Computed values

| Formula | System | Theory | Remark | Result |
|---|---|---|---|---|
| OH-terminated m-ZrO2(-111) (4.5 bridging OH nm⁻²) | Cl atom (in Cl3Hf; bonded to Hf) of the adsorbed product of the step O-H* + HfCl4 → O-HfCl3* + HCl, coverage 0.75 per nm² | r2SCAN ΔSCF on r2SCAN+rVV10 geometries | not checked against measurements; the product may have lower forms | Cl 2p3/2 BE shift (reference: Cl attached to Hf in HfCl4 vapor) -2.95 eV; ΔBE_initial(Cl 2p3/2) vs. Cl bonded to Hf in HfCl4(g) -1.91 eV; core-hole screening part of the Cl 2p3/2 CLS relative to Cl bonded to Hf in an isolated HfCl4 molecule -1.04 eV |
| bare Rh(111) | Cl atom (in Cl4Nb; bonded to Nb, and to Rh of the surface; one of 3 alike) of reacted NbCl5 (split into Cl4Nb (on Rh) and Cl (on Rh)), coverage 1.01 per nm² | PBEsol ΔSCF on r2SCAN+rVV10 geometries | not checked against measurements; other products may be lower | ΔE_B(Cl 2p3/2) vs. the mean for inequivalent Nb-bound Cl in NbCl5(g) after adding the work function Φ of the adsorbate-free surface -2.02 eV |
| clean rutile TiO2(110) surface | Cl atom (bonded to Ti of the surface) of the adsorbed product of the step HfCl4 → HfCl3* + Cl*, coverage 0.87 per nm² | r2SCAN ΔSCF on r2SCAN+rVV10 geometries | not checked against measurements; the product may have lower forms | Cl 2p3/2 BE shift (reference: Cl attached to Hf in HfCl4 vapor) -2.21 eV; ΔBE_initial(Cl 2p3/2) vs. Cl bonded to Hf in HfCl4(g) -0.42 eV; core-hole screening part of the Cl 2p3/2 CLS relative to Cl bonded to Hf in an isolated HfCl4 molecule -1.79 eV |
| Ru(0001)-(2×2) with 0.25 ML of O in hcp sites | Cl atom (in Cl3OW; bonded to W) of reacted WOCl4 (split into Cl3OW (on O and Ru) and Cl (on Ru)), coverage 0.99 per nm² | r2SCAN ΔSCF on r2SCAN+rVV10 geometries | not checked against measurements; other products may be lower | chemical shift of the chlorine 2p3/2 binding energy relative to chlorine bonded to tungsten in WOCl4 vapour, corrected by adding the work function of the adsorbate-free surface -2.96 eV; Cl 2p3/2 initial-state shift vs. W-bound Cl in WOCl4(g), adsorbate-free surface work function added -0.80 eV; Cl 2p3/2 BE shift due to final-state effects, referenced to Cl bound to W in WOCl4 vapor (WF of the adsorbate-free surface added to the BE) -2.16 eV |
| dried amorphous SiO2 substrate with exposed, strained silicon sites and 1.4 × 10¹⁴ free OH groups per cm² | Cl atom (in Cl5Si2; bonded to Si; one of 5 alike) of reacted Si2Cl6 (split into Cl5Si2 (on O) and Cl (on Si)), coverage 0.69 per nm² | r2SCAN ΔSCF on r2SCAN+rVV10 geometries | not checked against measurements; one small patch, and a learned potential made the glass; the surface is metastable, as it has a lower form; other products may be lower | Cl 2p3/2 BE shift (reference: Cl attached to Si in Si2Cl6 vapor) -0.57 eV; ΔBE_initial(Cl 2p3/2) vs. Cl bonded to Si in Si2Cl6(g) 0.06 eV; core-hole screening part of the Cl 2p3/2 CLS relative to Cl bonded to Si in an isolated Si2Cl6 molecule -0.63 eV |
| adsorbate-free Mo(110) | Cl atom (bonded to Mo, and to Mo of the surface; one of 2 alike) of intact adsorbed MoCl5, coverage 0.89 per nm² | PBEsol ΔSCF on r2SCAN+rVV10 geometries | not checked against measurements; may be in another magnetic state; at best metastable, as a reacted form is lower | chemical shift of the chlorine 2p3/2 binding energy relative to chlorine bonded to hydrogen in HCl vapour, corrected by adding the work function of the adsorbate-free surface -3.94 eV |
| bare, unpassivated (0001) surface of the α polymorph of Al2O3 | Cl atom (bonded to Ti, and to Al of the surface; Cl-Ti 2.66 Å, Cl-surface Al 2.21 Å; one of 2 alike) of intact adsorbed TiCl4, coverage 0.73 per nm² | PBEsol ΔSCF on r2SCAN+rVV10 geometries | not checked against measurements; partly dissociated, with a bond stretched by over 18% | Cl 2p3/2 BE shift (reference: Cl attached to Ti in TiCl4 vapor) -1.83 eV |
| clean (10-10) surface of AlN | Cl atom (in ClMoO2; bonded to Mo) of the adsorbed product of the step MoO2Cl2 → MoO2Cl* + Cl*, coverage 1.08 per nm² | PBEsol ΔSCF on r2SCAN+rVV10 geometries | not checked against measurements; the product may have lower forms | Cl 2p3/2 BE shift (reference: Cl attached to Mo in MoO2Cl2 vapor) -2.87 eV |
| H-capped Si(110) with H bonded 1:1 to the top-layer Si atoms | Cl atom (in Cl3Hf; bonded to Hf; one of 3 alike) of the adsorbed product of the step Si-H* + HfCl4 → Si-HfCl3* + HCl, coverage 0.80 per nm² | HSE06 ΔSCF on r2SCAN+rVV10 geometries | not checked against measurements; the product may have lower forms | Cl 2p3/2 BE shift (reference: Cl attached to Hf in HfCl4 vapor) -1.73 eV |
| pristine β-Si3N4(0001) | Cl atom (bonded to Si of the surface) of the adsorbed product of the step HfCl4 → HfCl3* + Cl*, coverage 0.67 per nm² | HSE06 ΔSCF on r2SCAN+rVV10 geometries | not checked against measurements; the surface is metastable, as it has a lower form; the product may have lower forms | Cl 2p3/2 BE shift (reference: Cl attached to Hf in HfCl4 vapor) -1.89 eV |
| bare Ge(100), with buckled dimers (p(2×2)) | Cl atom (bonded to Ge of the surface) of reacted SiH2Cl2 (split into ClH2Si (on Ge) and Cl (on Ge)), coverage 0.78 per nm² | HSE06 ΔSCF on r2SCAN+rVV10 geometries | not checked against measurements; other products may be lower | Cl 2p3/2 BE shift (reference: Cl attached to Si in SiH2Cl2 vapor) -3.36 eV |
| (2×2)-O_fcc/Ir(111) at θ_O = 0.25 | Cl atom (in Cl2P; bonded to P, and to Ir of the surface) of reacted PCl3 (split into Cl2P (on Ir and O) and Cl (on Ir)), coverage 0.98 per nm² | PBEsol ΔSCF on r2SCAN+rVV10 geometries | not checked against measurements; other products may be lower | chemical shift of the chlorine 2p3/2 binding energy relative to chlorine bonded to phosphorus in PCl3 vapour, corrected by adding the work function of the adsorbate-free surface -1.72 eV |
| InGaZnO4 (amorphous, 6.9 surface OH per nm²) | Cl atom (in Cl5Si2; bonded to Si; one of 5 alike) of the adsorbed product of the step O-H* + Si2Cl6 → O-Si(SiCl3)Cl2* + HCl (SiCl3 = trichlorosilyl), coverage 0.86 per nm² | r2SCAN ΔSCF on r2SCAN+rVV10 geometries | not checked against measurements; one small patch, and a learned potential made the glass; the surface is metastable, as it has a lower form; the product may have lower forms | Cl 2p3/2 BE shift (reference: Cl attached to Si in Si2Cl6 vapor) -1.35 eV; ΔBE_initial(Cl 2p3/2) vs. Cl bonded to Si in Si2Cl6(g) -0.46 eV; core-hole screening part of the Cl 2p3/2 CLS relative to Cl bonded to Si in an isolated Si2Cl6 molecule -0.89 eV |
| clean m-HfO2(001) | Cl atom (in ClMoO2; bonded to Mo, and to Hf of the surface) of reacted MoO2Cl2 (split into ClMoO2 (on Hf and O) and Cl (on Hf)), coverage 0.95 per nm² | r2SCAN ΔSCF on r2SCAN+rVV10 geometries | not checked against measurements; the surface is metastable, as it has a lower form; other products may be lower | Cl 2p3/2 BE shift (reference: Cl attached to Mo in MoO2Cl2 vapor) -2.67 eV; ΔBE_initial(Cl 2p3/2) vs. Cl bonded to Mo in MoO2Cl2(g) -1.39 eV; core-hole screening part of the Cl 2p3/2 CLS relative to Cl bonded to Mo in an isolated MoO2Cl2 molecule -1.28 eV |
| adsorbate-free Al(111) | Cl atom (bonded to B, and to Al of the surface; one of 2 alike) of intact adsorbed BCl3, coverage 0.91 per nm² | RPBE ΔSCF on r2SCAN+rVV10 geometries | not checked against measurements | chemical shift of the chlorine 2p3/2 binding energy relative to chlorine bonded to boron in BCl3 vapour, corrected by adding the work function of the adsorbate-free surface -3.39 eV |
| clean (110) surface of InP | Cl atom (in Cl3Hf; bonded to Hf; Cl-Hf 2.34 Å; one of 2 alike) of the adsorbed product of the step HfCl4 → HfCl3* + Cl*, coverage 0.68 per nm² | r2SCAN ΔSCF on r2SCAN+rVV10 geometries | not checked against measurements; the product may have lower forms | Cl 2p3/2 BE shift (reference: Cl attached to Hf in HfCl4 vapor) -1.27 eV; ΔBE_initial(Cl 2p3/2) vs. Cl bonded to Hf in HfCl4(g) 0.53 eV; core-hole screening part of the Cl 2p3/2 CLS relative to Cl bonded to Hf in an isolated HfCl4 molecule -1.80 eV |
| fluorinated wurtzite ZnO(10-10), with 11.9 F per nm² | Cl atom (in ClMoO2; bonded to Mo) of reacted MoO2Cl2 (split into ClMoO2 (on F, O and Zn) and Cl (on Zn)), coverage 0.75 per nm² | HSE06 ΔSCF on r2SCAN+rVV10 geometries | not checked against measurements; the surface is metastable, as it has a lower form; other products may be lower | Cl 2p3/2 BE shift (reference: Cl attached to Mo in MoO2Cl2 vapor) -0.57 eV |
| clean (110) surface of RuAl | Cl atom (in Cl3Nb; bonded to Nb, and to Ru of the surface) of reacted NbCl5 (split into Cl3Nb (on Al and Ru) and 2 × Cl (on Al and Ru)), coverage 1.00 per nm² | PBEsol ΔSCF on r2SCAN+rVV10 geometries | not checked against measurements; other products may be lower | ΔE_B(Cl 2p3/2) vs. the mean for inequivalent Nb-bound Cl in NbCl5(g) after adding the work function Φ of the adsorbate-free surface -2.19 eV |
| bare MgO(100) | Cl atom (bonded to Si; one of 3 alike) of intact adsorbed Si2Cl6, coverage 0.71 per nm² | HSE06 ΔSCF on r2SCAN+rVV10 geometries | not checked against measurements; a bond of the surface opens | Cl 2p3/2 BE shift (reference: Cl attached to Si in Si2Cl6 vapor) -2.15 eV |
| clean (100) surface of TiN | Cl atom (bonded to Ti of the surface) of the adsorbed product of the step MoO2Cl2 → MoO2Cl* + Cl*, coverage 0.86 per nm² | PBEsol ΔSCF on r2SCAN+rVV10 geometries | not checked against measurements; the product may have lower forms | chemical shift of the chlorine 2p3/2 binding energy relative to chlorine bonded to molybdenum in MoO2Cl2 vapour, corrected by adding the work function of the adsorbate-free surface -5.67 eV |
| distorted form of the adsorbate-free c-TaN(100) surface | Cl atom (bonded to Ta of the surface; Cl-surface Ta 2.41 Å) of reacted Cl2 (split into 2 × Cl (on Ta)), coverage 0.65 per nm² | RPBE ΔSCF on r2SCAN+rVV10 geometries | not checked against measurements; the thin slab distorts; the surface is metastable, as it has a lower form; the slab is probably too thin, so it may be 0.4 eV off; other products may be lower | Cl 2p3/2 BE shift vs. Cl bound to Cl in Cl2(g), with the adsorbate-free surface's work function added -6.15 eV |
| clean (110) surface of GaAs | Cl atom (bonded to Ga of the surface) of the adsorbed product of the step HfCl4 → HfCl3* + Cl*, coverage 0.74 per nm² | HSE06 ΔSCF on r2SCAN+rVV10 geometries | not checked against measurements; the product may have lower forms | Cl 2p3/2 BE shift (reference: Cl attached to Hf in HfCl4 vapor) -3.33 eV |
| bare NiSi(010), in the setting Pnma, whose b is the shortest axis | Cl atom (in Cl2Ge; bonded to Ge, and to Si of the surface) of reacted GeCl4 (split into Cl3Ge (on Ni and Si) and Cl (on Si)), coverage 0.89 per nm² | RPBE ΔSCF on r2SCAN+rVV10 geometries | not checked against measurements; the thin slab distorts; the surface is metastable, as it has a lower form; other products may be lower | chemical shift of the chlorine 2p3/2 binding energy relative to chlorine bonded to germanium in GeCl4 vapour, corrected by adding the work function of the adsorbate-free surface -2.76 eV |
| Si0.5Ge0.5(100)-(2×1), with one H on each dimer atom | Cl atom (in Cl3Hf; bonded to Hf; one of 3 alike) of the adsorbed product of the step Si-H* + HfCl4 → Si-HfCl3* + HCl, coverage 0.82 per nm² | PBEsol ΔSCF on r2SCAN+rVV10 geometries | not checked against measurements; one random arrangement of the alloy; the product may have lower forms | Cl 2p3/2 BE shift (reference: Cl attached to Hf in HfCl4 vapor) -1.86 eV |